We ran PBE on a sheet of Al2SeS and found that its lowest optical phonon at the zone centre (negative if imaginary) is 72.10 cm⁻¹.